First-principles data

clean W(110) vs. a-Si3N4 bearing 4.3 NH2/nm² and 4.3 NH/nm², initial uptake of TaCl5 after the inhibitor aniline (100 Pa; a layer with a one-molecule gap in each cell wherever it stays), at 10 Pa precursor
functional: transition-state theory on r2SCAN+rVV10 (no better than guessing on published processes)
remark: this method missed its lab check on sticking probabilities; first steps on ideal surfaces, not a film's selectivity; one patch of a glass that a learned potential made; the slab has a lower form; this approach missed its lab check on selectivity; uptake on W(110) may be too high
lg of the substrate-to-substrate uptake rate ratio, W(110) divided by Si3N4, T = 250 °C: 0.0
lg of the substrate-to-substrate uptake rate ratio, W(110) divided by Si3N4, T = 400 °C: 0.0
lg of the substrate-to-substrate uptake rate ratio, W(110) divided by Si3N4, T = 550 °C: 0.1